DFT results

Within PBE, cubic BaCs3 (Fm-3m) (remark: doubtful: the cell and its end members may not have kept one structure) is found to have an alloy formation energy referenced to the Im-3m phases of barium and cesium of 155.8 meV per atom.